Simulation summary

[SCAN] SrLaAsS (R3m): directionally averaged hole effective mass (harmonic mean) = 0.611 m_0
[SevenNet-0 (machine-learned potential)] CrMo4Ta3 (P4/mmm): arithmetic mean of the Voigt and Reuss shear moduli = 39.59 GPa, Young's modulus (Voigt–Reuss–Hill average) = 112.2 GPa, c11 = 286.1 GPa, c12 = 194.3 GPa, c13 = 199.0 GPa, c33 = 260.8 GPa
[HSE06] W2Ru4IrPt (Amm2): computed electronic band gap = 0.00 eV
[PBEsol] Bi2GaAlS4 (C2/m): mean separation ⟨d⟩ between aluminum and its 6 closest neighbors = 2.409 Å, mean separation ⟨d⟩ between gallium and its 6 closest neighbors = 2.438 Å
[PET-OMat-S (machine-learned potential)] lanthanum cobalt phosphide oxide (P4/nmm), (100) slab, 7.8 Å thick: surface formation energy = 0.94 J m-2
[HSE06] GaIn2PSb2 (P3m1), (11-20) slab, 6.5 Å thick: ionization energy = 5.15 eV
[HSE06] distrontium stannate (Pbam), neutral interstitial strontium (Sr_i), 28-atom supercell: computed HOMO-LUMO energy gap ΔE_HL = 0.984 eV
[PBEsol] hexagonal Laves phase V2Ta, (10-10) slab, 4.4 Å thick: computed electronic band gap = 0.00 eV [expt.: bulk V2Ta (C14, P63/mmc): band gap = 0 eV (a metal, no gap)]
[r2SCAN] PtZr6Sb2 (P31m), indium at the antimony position (In_Sb), 1 in every 12 substituted: electronic density of states near the Fermi level (within about 0.4 eV) = 0.710 states/eV per atom
[PET-OMat-S (machine-learned potential)] La6GeAs3S2 (P-1), neutral arsenic vacancy (V_As) (site 1 of 2), 36-atom supercell, referenced to the pure elements: E_f = 3.36 eV
[HSE06] Al3In3PSb5 (P3m1), neutral antimony antisite on the indium site (Sb_In) (next to 4 Sb), 36-atom supercell, referenced to the pure elements (remark: doubtful: it includes the strain energy of another functional's geometry): E_f = 1.68 eV
[r2SCAN] Pb6S2Te3Se (Cm): computed electronic band gap = 0.92 eV
[PBEsol] VHf2C3 (I4/mmm), (110) slab, 4.5 Å thick: E_vac − E_F = 3.34 eV
[r2SCAN] CrIrGa2 (Fm-3m): net spin moment = 0.82 μB per atom
[HSE06] RhMo2V3 (P4/mmm), neutral vanadium vacancy (Vac_V) (next to 4 Mo, 4 Rh and 6 V), 24-atom supercell, referenced to the pure elements (remark: doubtful: it includes the strain energy of another functional's geometry): E_f = 2.75 eV
[r2SCAN-L] Al3Pt2 (P-3m1), sodium at the aluminum position (Na_Al) (6-fold site), 1 in every 18 substituted: electronic density of states near the Fermi level (within about 0.4 eV) = 0.215 states/eV per atom